Calculations on Y3RuIn in Pm-3m with the RPA on formation and cohesion (on r²SCAN's orbitals) yield a RPA cohesive energy of 4.49 eV per atom.